MgPbSSe (11$\bar{2}$0) surface in P$\bar{6}$m2, #187, 10.0 Å thick film / HISS / electron affinity 3.85 eV
Mg$_2$Hg$_4$SeS$_5$ in P1, #1 / r2SCAN / cell volume per atom 25.4 A^3/atom
intermetallic Y$_3$Zn$_2$Ga$_4$ in C2/m, #12, Hf dopant on an Y site (site 2 of 2), substituted fraction x = 1/9 / r2SCAN+SOC / density of states N(E) averaged over approximately E$_F$ ± 0.4 eV 0.430 states/eV per atom
intermetallic CaScIn$_6$ in P4/mmm, #123 / r2SCAN / density of states N(E) averaged over approximately E$_F$ ± 0.4 eV 0.450 states/eV per atom
TbNiBC in P4/nmm, #129, Pd dopant on a Ni site, substituted fraction x = 1/8 / HSE06 (remark: doubtful: it includes the strain energy of another functional's geometry) / ΔE$_{sub}$ -0.31 eV
MnFeNi6 in P4/mmm / r2SCAN / density of states N(E) averaged over approximately E$_F$ ± 0.4 eV 0.503 states/eV per atom / spin polarization near the Fermi level -39.79 % / largest local magnetic moment (spin contribution) 3.655 Bohr magnetons
intermetallic SrMgNiGa in R3m, #160, Ba dopant on a Sr site, substituted fraction x = 1/8 / rev-vdW-DF2 (remark: doubtful: it includes the strain energy of another functional's geometry) / ΔE$_{sub}$ 0.10 eV
Pd$_7$B$_3$ (palladium boride) in P6$_3$mc, #186, neutral Pd-site vacancy (site 3 of 3), cell size N$_{atoms}$ = 40 / r2SCAN / density of states N(E) averaged over approximately E$_F$ ± 0.4 eV 0.324 states/eV per atom